Calculated properties

At the LAK ΔSCF on r²SCAN geometries level, an In atom (with a share of the trapped electrons; neighbours O at 2.11, 2.12, 2.17 and 2.20 Å; nearest metal Zn at 2.60 Å; 2.17 Å from the defect) at an O vacancy with one H 3.7 Å away (charge -1; as H on metal; the missing O was bonded to 1 In, 1 Ga and 2 Zn; the metals nearest to the vacant site are Zn at 1.6 Å, In at 2.0 Å, In at 2.2 Å, Zn at 2.3 Å and Ga at 3.0 Å) in amorphous In-Ga-Zn-O (In:Ga:Zn = 4:2:3) (remark: not checked against measurements; a learned potential made the glass; it may ionize in a larger cell; metals trap two of the electrons, and in HSE06 such forms are almost never as stable as charge +1; without the cell's charged background, about 0.2 eV higher per unit of positive charge) shows a core-electron binding energy shift ΔCEBE of In 3d from the In mean in the defect-free film of -0.10 eV.

According to HSE06 on r²SCAN geometries, an O atom (bonded to 4 Zn; 3.38 Å from the defect) at an O vacancy (charge 0; the missing O was bonded to 4 Zn; nearest metals Zn at 1.7 Å, Zn at 1.8 Å, Zn at 1.9 Å, Zn at 2.1 Å and Zn at 3.2 Å) in amorphous InZnO_x (In/Zn = 1/5) (remark: such values missed their lab check; a learned potential made the glass; it may ionize in a larger cell; the sign means little, as η is near 1) has a ¹⁷O quadrupole coupling constant (C_Q) of 3.82 MHz.

At the HSE06 level, interstitial oxygen near the interface of SiO₂ on Si₃N₄ (1.4 Å from interface 2 in a-Si₃N₄, bonded to 2 Si for q = +2 and to 2 Si for q = -2) (remark: one site in one model; its depth differs with its charge) shows an integrated spin density in charge state -1 of 1 μB, a shortest interatomic distance from the O atom to a bonded neighbour, Si, charge state -1 of 1.599 Å, an IAO partial charge on O (charge state -1) of -0.92 e and a peak single-atom spin from Hirshfeld population analysis, on N, in the -1 charge state of 0.63 μB.

According to HSE06, an arsenic-for-oxygen substitution in α-Ga₂O₃ (relaxed off-site As, interstitial–vacancy-like configuration, defect charge +5) (remark: rough, as a distortion around the defect is nearly unstable) has a radial force constant for the 4th shortest As–Ga contact (counting Ga atoms neighbouring As or its unrelaxed site) of 2.7 eV/Å².

According to r²SCAN-D4/SMD//B3LYP-D4, the aqueous SiH₂(GeH₃)-GeH₃ + F⁻ reaction (Si–Ge cleavage, SiGe cluster model) (without additional explicit water molecules, etchant 1 mol L⁻¹, associative route) (remark: this method missed its lab check; rough, as its top isn't a saddle; with so few waters the barrier may be far off; ωB97M-V's barriers for Ge and SiGe are far above those from measured etch rates) has an activation free energy at 25 °C (largest rise from the reactants or any earlier minimum) of 31.7 kJ/mol and a log10 of the Eyring rate constant per bond (s⁻¹) at 25 °C and 1 M etchant of 7.2.

According to HSE06 on r²SCAN geometries, F on C's site at the Si core of the Frank partial of vacancy type in SiC (P63mc) (4H polytype, Burgers vector 1/4[0001], line along ⟨11-20⟩, fault plane (0001), lowest core structure found, one defect per 12.3 Å of line) (remark: the same calculation in r2SCAN missed its lab check in Si) has a defect–dislocation binding energy at EF = EV + 0.59 eV, positive for attraction of 1.57 eV and a defect–dislocation binding energy at EF = EV + 2.27 eV, positive for attraction of 3.51 eV.

According to r2SCAN, ZnO (P63mc) with Bi on 6.25% of the Zn sites (2.6×10²¹ cm⁻³) (periodic array of neutral dopants, at the undoped r2SCAN lattice, site symmetry 3m) (remark: not checked against measurements) has a mean Bi nearest-neighbour bond length of 2.215 Å, a shortest Bi nearest-neighbor distance of 2.194 Å, a longest Bi nearest-neighbor bond length of 2.278 Å, an off-centre displacement of bismuth of 0.10 Å and an average distance from the original host atom to its nearest neighbors before substitution of 1.973 Å.

At the HSE06 level, near-interfacial V_O defect with one F atom added, a-HfO₂ on a-In₃GaZn₂O₈ (within non-crystalline HfO₂, 5.1 Å from interface no. 1) (remark: one site in one model; the defect moves or rebonds away from this site; a lower structure may be missing; not checked against measurements) shows a binding energy (positive if bound) relative to interstitial F 5.7 Å into the amorphous HfO₂, Fermi level at the VBM of amorphous In₃GaZn₂O₈ of 1.19 eV.

At the ωB97M-V//r²SCAN+rVV10 with a CCSD(T) cluster correction level, the etch step (*N)2(*NH)Si(NH2) + HF(g) + H2O(g) → (*N)(*NH)SiF(NH2) + *NH + H2O(g) (HF breaking the Si-N back bond (to *N), with H2O as the proton's relay) on β-Si₃N₄(0001) with a NH₂ coverage of 6.0 nm⁻² and a NH coverage of 6.0 nm⁻² (cell area 1.50 nm²) (remark: not checked against measurements; a better way to the gas may need less) shows a desorption energy (E_des) of the gas-phase product of 0.51 eV.

According to r²SCAN+rVV10, ZnO, layered hexagonal, buckling suppressed by constraint, Be dopant on 25% of cation sites (epitaxially strained to the (0001) plane of the wurtzite phase at +3% biaxial strain, single Zn₃₆Be₁₂O₄₈ SQS) (remark: not checked against measurements) has an a-axis length of 3.181 Å and a c lattice parameter of 4.703 Å.

At the vdW-DF2 level, Hf(NEtMe)4 adsorbed on bare Al(111) (coverage 0.69 per nm², intact) (remark: the same calculation in r2SCAN+rVV10 missed its lab check) shows an electronic adsorption energy ΔE_ads, exothermic negative of -0.81 eV.

At the r2SCAN level, Hf on Si's site next to N on O's site in α-quartz SiO2 (P3221) (in its lowest form at each charge) (remark: depends on the cell's size; not checked against measurements) shows a relaxation volume ΔV_rel of the +2 charge state, Fermi energy at the valence band edge of 2.4 Å3 and a charge-state +2 relaxation volume, Fermi level pinned to the conduction band edge of 32.3 Å3.

At the ωB97M-V/SMD//B3LYP-D4 level, H₂O₂ + Ge(OH)(OGeOH) → Ge(OH)(OOH) + Ge(OH)₂ (in water) (pure water as a continuum only, non-dissociated solutes at 1 mol/L) (remark: checked against only a few measurements) shows a ΔG at 25 °C of 3.7 kJ/mol and a reaction energy (electronic, no ZPE or thermal corrections) of 6.3 kJ/mol.

According to r²SCAN+rVV10//rev-vdW-DF2, the reaction Ru(cyclo[C(CHCH3)CHCHCHCH])* → Ru* + cyclo[C(CHCH3)CHCHCHCH]* on Ru/Si-terminated CsCl-type RuSi(110) precovered with 12.3 Si per nm² (A = 0.97 nm²) (remark: the same calculation in rev-vdW-DF2 missed its lab check on clean surfaces' barriers; the surface itself rearranges) has an activation barrier relative to the adsorbed reactant of 1.32 eV, a reverse activation energy relative to the separately adsorbed products of 1.49 eV and a transition-state energy relative to that on the clean surface, both referenced to the gas phase of -1.39 eV.

According to ωB97X-D3(BJ), gaseous CrO2Et2⁺ (doublet, rearranged, cation of: diethyldioxochromium) has a Hirshfeld charge on Cr of 0.84 e, a Hirshfeld (stockholder) charge of each O atom of -0.23 e, a Hirshfeld spin on Cr of 1.06 and a Hirshfeld spin population on each O atom of -0.06.

At the PBEsol on HSE06 geometries level, Mg on Hf's site next to Ti on Hf's site in HfZrO4 (Pc) (polar orthorhombic phase, Hf and Zr in alternate (001) planes, charge -1, spin 1/2, about C1 symmetry, nucleus: Zr with 7 O at 2.03 to 2.29 Å, 2.29 Å from the atom with the most spin) (remark: this charge is never the stable one; the isotropic part lacks core polarization) shows a ⁹¹Zr dipolar hyperfine term T (A∥ = a_iso + 2T) of 0.01 MHz.